{"compound": "B-O bond breaking by HF(aq) plus H3O⁺(aq) in B2O3 modeled as a B(OH)2-OB(OH)2 cluster", "system": "1 M pre-complexed etchant, +3 explicit H2O, associative route", "method": "ωB97M-V/SMD//B3LYP-D4", "remark": "this method missed its lab check", "electronic energy change from the isolated reactants to the product complex [kJ/mol]": -51.9}